We ran r2SCAN on r2SCAN+rVV10 geometries on a Si atom (bonded to 3 C and Cl) of intact adsorbed SiMe3Cl on bare, unpassivated (111) Cu2O (θ = 0.81 nm⁻²) (remark: another termination may be more stable; the surface is metastable, as it has a lower form; includes a rearrangement of the slab; at best metastable, as a reacted form is lower) and found that its Bader charge of Si (ground state) is 2.78 e.